β-Si3N4(0001) with respective NH2 and NH surface densities of 6.0 and 6.0 nm⁻², reaction N-H* + TiBr4 → N-TiBr3* + HBr (first ligand exchange), simulation cell of area 1.50 nm² by transition-state theory on HSE06-D3(BJ)//r²SCAN+rVV10 (remark: r2SCAN+rVV10 missed its lab check on barriers; a lower path may exist) -> common logarithm of the barrier-crossing rate constant in s⁻¹, starting from an intermediate, T = 400 °C 5.6
Ge(111), with one H on each top Ge atom, etch step (*Ge)2GeF2 + HF(g) + HF(g) → (*Ge)GeF3 + *GeH + HF(g) (HF breaking the Ge-Ge back bond, with a second HF as the proton's relay; once the site has reacted with 1 HF), 1.25 nm² cell by transition-state theory on rev-vdW-DF2//r²SCAN+rVV10 (remark: r2SCAN+rVV10 missed its lab check on barriers; a lower path may exist) -> decadic logarithm of the barrier-crossing rate constant in s⁻¹ from the adsorbed state at 25 °C -24.5, decadic logarithm of the barrier-crossing rate constant in s⁻¹ from the adsorbed state at 250 °C -9.1, decadic logarithm of the barrier-crossing rate constant in s⁻¹ from the adsorbed state at 600 °C -0.9
hydroxylated α-cristobalite SiO2(101) (single silanols, 4.9 OH/nm²), reaction O-AlMe(OiPr)* + H2O → O-AlMe(OH)* + iPrOH (co-reactant's ligand exchange; following O-H* + AlMe2(OiPr) → O-AlMe(OiPr)* + CH4; the grafted Al is bonded to one O and one OH of the surface), simulation cell of area 1.63 nm² by transition-state theory on RPBE//r²SCAN+rVV10 (remark: r2SCAN+rVV10 missed its lab check on barriers; the products lie above the transition state) -> decadic logarithm of the unimolecular rate constant (s⁻¹) for reaction of the adsorbed complex at 100 °C 9.4, decadic logarithm of the unimolecular rate constant (s⁻¹) for reaction of the adsorbed complex at 200 °C 9.9, decadic logarithm of the unimolecular rate constant (s⁻¹) for reaction of the adsorbed complex at 300 °C 10.2, decadic logarithm of the unimolecular rate constant (s⁻¹) for reaction of the adsorbed complex at 400 °C 10.4
bare W(110), reaction F* + H* → HF (ligand's removal by adsorbed hydrogen; following HF → F* + H*), 1.13 nm² cell by transition-state theory on RPBE//r²SCAN+rVV10 (remark: not checked against measurements) -> log10 of the rate coefficient for crossing the barrier, in s⁻¹, at 100 °C -7.1, log10 of the rate coefficient for crossing the barrier, in s⁻¹, at 200 °C -2.8, log10 of the rate coefficient for crossing the barrier, in s⁻¹, at 300 °C 0.1, log10 of the rate coefficient for crossing the barrier, in s⁻¹, at 400 °C 2.1
(10-10) face of AlN with all outermost Al singly NH2-terminated and all outermost N singly H-terminated, reaction N-AlMe2* + NH2 → N-AlMe(CH2)* + NH3 (hydrogen abstraction by a radical; following N-H* + AlMe3 → N-AlMe2* + CH4; the grafted Al is bonded to one N and one NH2 of the surface), simulation cell of area 0.93 nm² by transition-state theory on r²SCAN+rVV10 (remark: not checked against measurements) -> decadic logarithm of the unimolecular rate constant (s⁻¹) for reaction of the adsorbed complex at 400 °C 11.0
amorphous Ta2O5 with 4.7 OH groups per square nanometer, reaction O-H* + O-AlMeCl* → (O)2AlCl* + CH4 (later ligand exchange; following O-H* + AlMe2Cl → O-AlMeCl* + CH4; the grafted Al is bonded to one O and two OH of the surface), surface supercell of 1.27 nm² by transition-state theory on rev-vdW-DF2//r²SCAN+rVV10 (remark: r2SCAN+rVV10 missed its lab check on barriers; one patch of a glass that a learned potential made) -> log10 of the rate coefficient for crossing the barrier, in s⁻¹, at 100 °C 3.1, log10 of the rate coefficient for crossing the barrier, in s⁻¹, at 200 °C 4.9, log10 of the rate coefficient for crossing the barrier, in s⁻¹, at 300 °C 6.1, log10 of the rate coefficient for crossing the barrier, in s⁻¹, at 400 °C 7.0
hydroxylated h-La2O3(0001) with 10.0 OH/nm², reaction O-H* + ZrCl4 → O-ZrCl3* + HCl (first ligand exchange), surface supercell of 1.20 nm² by transition-state theory on r²SCAN+rVV10 (remark: this method missed its lab check on barriers; a higher saddle may lie on the way; the products lie above the transition state) -> log10 of the rate coefficient in s⁻¹ for the barrier crossing out of an intermediate at 100 °C 2.0, log10 of the rate coefficient in s⁻¹ for the barrier crossing out of an intermediate at 200 °C 4.5, log10 of the rate coefficient in s⁻¹ for the barrier crossing out of an intermediate at 300 °C 6.0, log10 of the rate coefficient in s⁻¹ for the barrier crossing out of an intermediate at 400 °C 7.2
amorphous InGaZnO4 with 6.9 OH per nm², reaction O-H* + O-TaCl4* → (O)2TaCl3* + HCl (later ligand exchange; following O-H* + TaCl5 → O-TaCl4* + HCl; the grafted Ta is bonded to one O and one OH of the surface), 1.16 nm² cell by transition-state theory on rev-vdW-DF2//r²SCAN+rVV10 (remark: r2SCAN+rVV10 missed its lab check on barriers; a lower path may exist; one patch of a glass that a learned potential made; the products lie above the transition state) -> log_10 of the elementary rate constant k in s⁻¹ for passage over the barrier at T = 100 °C 4.7, log_10 of the elementary rate constant k in s⁻¹ for passage over the barrier at T = 200 °C 6.5, log_10 of the elementary rate constant k in s⁻¹ for passage over the barrier at T = 300 °C 7.7, log_10 of the elementary rate constant k in s⁻¹ for passage over the barrier at T = 400 °C 8.6
otherwise clean AlSb(110) surface, reaction CH3* + H* → CH4(g) (recombinative desorption) at two bonded surface atoms (Al-CH3 and Sb-H), surface supercell of 1.61 nm² by transition-state theory on ωB97M-V//r²SCAN+rVV10 (remark: r2SCAN+rVV10 missed its lab check on barriers) -> log10 of the rate coefficient for crossing the barrier, in s⁻¹, at 400 °C 1.5, log10 of the rate coefficient for crossing the barrier, in s⁻¹, at 550 °C 3.5, log10 of the rate coefficient for crossing the barrier, in s⁻¹, at 700 °C 5.0
monolayer MoS2, with one top S in 16 missing, reaction ZnEt2 → ZnEt* + Et* (dissociative adsorption), 1.40 nm² cell by transition-state theory on HSE06-D3(BJ)//r²SCAN+rVV10 (remark: r2SCAN+rVV10 missed its lab check on barriers) -> log k (base 10, s⁻¹) referenced to the adsorbed state, T = 100 °C 1.0, log k (base 10, s⁻¹) referenced to the adsorbed state, T = 200 °C 3.5, log k (base 10, s⁻¹) referenced to the adsorbed state, T = 300 °C 5.1, log k (base 10, s⁻¹) referenced to the adsorbed state, T = 400 °C 6.3
clean (111) surface of Al, reaction N2H4 → NH2* + NH2* (dissociative adsorption), surface supercell of 1.10 nm² by transition-state theory on rev-vdW-DF2//r²SCAN+rVV10 (remark: r2SCAN+rVV10 missed its lab check on barriers; a structure isn't fully relaxed) -> log k (base 10, s⁻¹) referenced to the adsorbed state, T = 100 °C 8.1, log k (base 10, s⁻¹) referenced to the adsorbed state, T = 200 °C 9.0, log k (base 10, s⁻¹) referenced to the adsorbed state, T = 300 °C 9.6, log k (base 10, s⁻¹) referenced to the adsorbed state, T = 400 °C 10.1
hydroxylated wurtzite ZnO(0001) bearing 5.6 bridging OH groups per nm², reaction O-H* + SnCl4 → O-SnCl3* + HCl (first ligand exchange), simulation cell of area 1.08 nm² by transition-state theory on RPBE//r²SCAN+rVV10 (remark: r2SCAN+rVV10 missed its lab check on barriers; other bonds change too; the polar slab has an unscreened field; the products lie above the transition state) -> common logarithm of the barrier-crossing rate constant in s⁻¹, starting from an intermediate, T = 100 °C -3.8, common logarithm of the barrier-crossing rate constant in s⁻¹, starting from an intermediate, T = 200 °C -0.1, common logarithm of the barrier-crossing rate constant in s⁻¹, starting from an intermediate, T = 300 °C 2.3, common logarithm of the barrier-crossing rate constant in s⁻¹, starting from an intermediate, T = 400 °C 4.0